At the r2SCAN meta-GGA level, Sc5SiS4 in I4/m shows an E_form of -1.89 eV per atom. According to r²SCAN+rVV10, Ag3Al5IrPt in No. 99 (remark: doubtful: it includes the strain energy of another functional's geometry) has an E_form of -0.39 eV per atom. According to WC, Sr2SH2 in P-3m1 (remark: doubtful: it includes the strain energy of another functional's geometry) has an E_form of -1.22 eV per atom. At the MACE-MPA-0 (machine-learned potential) level, Ca3InNSb2 in No. 71 shows an E_form of -0.80 eV per atom. According to HSE06 hybrid DFT, CeY2In3 in P4/mmm (remark: doubtful: it includes the strain energy of another functional's geometry) has an E_form of -0.69 eV per atom. At the r2SCAN meta-GGA level, FeRhSi2Sr2 in No. 115 shows an E_form of -0.51 eV per atom. According to optB88-vdW, KIrSe2 in R-3m has an E_form of -0.65 eV per atom. At the RPA@r²SCAN level, CaO6TeZr in No. 149 shows an E_form of -2.52 eV per atom.